r²SCAN, with the LDA for the positron predicts that tetragonal ErPt2Si2 (No. 139) (vacancy: Pt) (remark: may be too large) has a fraction of the positron density within 2 Å of the Pt vacancy of 80 %.